Simulation summary

According to PBEsol, Si substituting for Sb (site 1 of 3) in In4Ga2P3Sb3 in Pmm2 (1 in 6) (remark: doubtful) has a net spin moment of the cell of 0.102 μB and a largest spin moment on one atom of 0.019 μB.
According to LDA+U, FeGa2F9 in P-3m1 has a net moment of 0.42 μB/atom.
According to HSE06, a Ge-for-P substitution (site 1 of 2) in Al5P2As2Sb in Imm2 (on 1 of 6 sublattice sites) has a computed widest gap near the Fermi level of 1.187 eV and a largest spin moment on one atom of 0.138 μB.
At the PBE level, a Sn-for-Sb substitution (site 2 of 2) in a sheet of Sb4S3Te3 (on 1 of 8 sublattice sites) shows a computed widest gap near the Fermi level of 0.465 eV and a computed gap between filled and empty levels of 0.000 eV.
At the LDA level, Fe3Ni in Fm-3m (remark: doubtful: it includes the strain energy of another functional's geometry) shows an energy of mixing from Fe and Ni in the Im-3m structure of 57.51 meV/atom.
At the LDA level, the (110) surface of B2 CoFe in Pm-3m (7.9 Å film) (remark: doubtful: it includes the strain energy of another functional's geometry) shows a surface energy of 3.12 J/m2.
At the PW91 level, Ag2NiSn in Pmn21 shows a density of states within about 0.2 eV of the Fermi level of 0.443 states/eV per atom.
According to r2SCAN, Hf6ZrTiC2N6 in Pm (remark: doubtful: it includes the strain energy of another functional's geometry) has an energy of mixing from Hf3ZrCN3 and Hf3TiCN3 in the R3m structure of 5.324 meV/atom.
According to HSE06@PBE, a freestanding sheet of In3Ga3Se2Te4 in Cm (1-layer-thick film) has a computed band gap of 1.91 eV.
According to LDA, the (311) surface of AuGe2 in Fm-3m (7.5 Å film) has a density of states within about 0.2 eV of the Fermi level of 0.346 states/eV per atom.
According to LDA, the (11-20) surface of RuIr in R-3m (4.0 Å film) has a work function of 4.69 eV.
According to PBEsol, a Hg-for-Al substitution (next to 3 Ni) in NiCuAl4 in P3m1 (on 1 of 16 sublattice sites) has a density of states within about 0.4 eV of the Fermi level of 0.378 states/eV per atom.